Calculated properties

SnGeSTe in Pm, monoclinic was studied in LDA, where its formation energy per atom equals -0.2 eV/atom.
Within r2SCAN, Li2CdGe in Fm-3m, cubic is found to have a formation energy per atom of -0.3 eV/atom.
Within PET-OMat-S (machine-learned potential), CeTiGe in I4/mmm, tetragonal is found to have a formation energy per atom of -0.6 eV/atom.
Within PBEsol, Sr3Sn5 in Cmcm, orthorhombic is found to have a formation energy per atom of -0.6 eV/atom.
BaBi2B2O7 in R32, rhombohedral was studied in PBEsol+D3(BJ), where its formation energy per atom equals -2.2 eV/atom.
V4Mo5 in C2/m, monoclinic was studied in SevenNet-l3i5 (machine-learned potential), where its formation energy per atom equals -0.1 eV/atom.
Within rev-vdW-DF2, Sc2In4Te3S5 in Pm, monoclinic is found to have a formation energy per atom of -0.9 eV/atom.
Pb2ZnO2Cl2 in C2/m, monoclinic was studied in r2SCAN+rVV10, where its formation energy per atom equals -1.5 eV/atom.
Within PBEsol, BaAgBiTe3 in P2_1/m, monoclinic is found to have a formation energy per atom of -0.7 eV/atom.
Within PBEsol, HfVSnS6 in Cm, monoclinic (remark: doubtful: it includes the strain energy of another functional's geometry) is found to have a formation energy per atom of -0.9 eV/atom.
BaCaAs2 in P-6m2 was studied in PBEsol, where its formation energy per atom equals -1.1 eV/atom.
IrCo3Te8 in C2/m was studied in SevenNet-l3i5 (machine-learned potential) (remark: doubtful: it includes the strain energy of another functional's geometry), where its formation energy per atom equals -0.2 eV/atom.
Within PBEsol, FeCo2Ni2 in R-3m, rhombohedral is found to have a formation energy per atom of 0.0 eV/atom.
Within optPBE-vdW, Rh2ZnB in Cmcm, orthorhombic (remark: doubtful: it includes the strain energy of another functional's geometry) is found to have a formation energy per atom of -0.4 eV/atom.
FeRhPd in P4/nmm, tetragonal was studied in MACE-MPA-0 (machine-learned potential), where its formation energy per atom equals -0.1 eV/atom.
Within HSE06, BaMgBi2O5 in Immm, orthorhombic is found to have a formation energy per atom of -1.8 eV/atom.
V6CrMo3Al2 in I4mm, tetragonal was studied in HSE06, where its formation energy per atom equals -0.1 eV/atom.
Within rSCAN, BaPbCa2SbBiS in I4mm, tetragonal is found to have a formation energy per atom of -1.2 eV/atom.
Y2TaNbN4O2 in Pm, monoclinic was studied in HSE06, where its formation energy per atom equals -2.0 eV/atom.
MgP2 in Pna21 was studied in HSE06, where its formation energy per atom equals -0.5 eV/atom.
Within r2SCAN+rVV10, PdNi2Ge2 in Pm, monoclinic is found to have a formation energy per atom of -0.3 eV/atom.
Within PET-MAD-S 1.6 (machine-learned potential), Na3Ba3AsSb2 in P-62m, hexagonal is found to have a formation energy per atom of -1.1 eV/atom.
Within LDA, WMo3Se4Te4 in Cm, monoclinic (remark: doubtful: it includes the strain energy of another functional's geometry) is found to have a formation energy per atom of -0.4 eV/atom.
Within PET-OMat-S (machine-learned potential), SrLaAuGe in F-43m, cubic is found to have a formation energy per atom of -0.7 eV/atom.
Ag5Zn2Ga4 in C2/m, monoclinic was studied in r2SCAN, where its formation energy per atom equals 0.0 eV/atom.
Within rMS-RPBEl, Pb4ZnCdSn2Te8 in I4/mmm, tetragonal (remark: doubtful: it includes the strain energy of another functional's geometry) is found to have a formation energy per atom of -0.3 eV/atom.
Ga8N3P3Sb2 in Cm, monoclinic was studied in r2SCAN, where its formation energy per atom equals -0.2 eV/atom.
Within r2SCAN, Ni4Te3SO4 in I4mm, tetragonal (remark: doubtful: it includes the strain energy of another functional's geometry) is found to have a formation energy per atom of -0.5 eV/atom.
SrYCuSe3 in Cmcm was studied in PET-OMAD-S (machine-learned potential), where its formation energy per atom equals -1.6 eV/atom.
VMn3Te8 in R-3m, rhombohedral was studied in rVV10, where its formation energy per atom equals -0.2 eV/atom.
Within LDA, SbAsO3 in P2_1/c, monoclinic (remark: doubtful: it includes the strain energy of another functional's geometry) is found to have a formation energy per atom of -1.5 eV/atom.
Co3IrPt4Si4 in I-42m, tetragonal was studied in LDA (remark: doubtful: it includes the strain energy of another functional's geometry), where its formation energy per atom equals -0.6 eV/atom.